{"formula": "Al1 Au1 La4", "sg": "#11", "xc": "DFT-r2SCAN", "spectral width of the indefinite-permittivity range [eV]": 0.00, "interband ε_2 averaged over 800–2500 nm": 46}
{"formula": "La6 P3 S1 Se2", "sg": "#12", "xc": "r²SCAN+rVV10", "spectral width of the indefinite-permittivity range [eV]": 0.00, "interband ε_2 averaged over 800–2500 nm": 2.1}
{"formula": "Bi3 La4 N2 Sr2", "sg": "#139", "xc": "r²SCAN+rVV10", "spectral width of the indefinite-permittivity range [eV]": 0.31, "interband ε_2 averaged over 800–2500 nm": 3.1}
{"formula": "Sb1 Sn1 Te4", "sg": "#12", "xc": "r²SCAN+rVV10", "spectral width of the indefinite-permittivity range [eV]": 0.75, "interband ε_2 averaged over 800–2500 nm": 40}
{"formula": "La3Pt4Ga4", "sg": "Immm", "xc": "DFT-r2SCAN", "spectral width of the indefinite-permittivity range [eV]": 0.00, "interband ε_2 averaged over 800–2500 nm": 35}
{"formula": "Mg14AgIn", "sg": "P4/mmm", "xc": "DFT-r2SCAN", "spectral width of the indefinite-permittivity range [eV]": 0.00, "interband ε_2 averaged over 800–2500 nm": 60}
{"formula": "Co1 Ni2 Zn1", "sg": "#47", "xc": "DFT-r2SCAN", "spectral width of the indefinite-permittivity range [eV]": 0.00, "interband ε_2 averaged over 800–2500 nm": 39}
{"formula": "Ag1 La1 Rh1", "sg": "#63", "xc": "DFT-r2SCAN", "spectral width of the indefinite-permittivity range [eV]": 0.00, "interband ε_2 averaged over 800–2500 nm": 35}
{"formula": "Ag1 Ba1 In1 Sn2", "sg": "#107", "xc": "DFT-r2SCAN", "spectral width of the indefinite-permittivity range [eV]": 0.00, "interband ε_2 averaged over 800–2500 nm": 24}
{"formula": "Sr2Ag6InGa", "sg": "C2/m", "xc": "DFT-r2SCAN", "spectral width of the indefinite-permittivity range [eV]": 0.00, "interband ε_2 averaged over 800–2500 nm": 48}
{"formula": "Au2 In1 Zn2", "sg": "#139", "xc": "DFT-r2SCAN", "spectral width of the indefinite-permittivity range [eV]": 0.00, "interband ε_2 averaged over 800–2500 nm": 53}
{"formula": "Cu1 Hf4 N3", "sg": "#166", "xc": "DFT-r2SCAN", "spectral width of the indefinite-permittivity range [eV]": 0.00, "interband ε_2 averaged over 800–2500 nm": 58}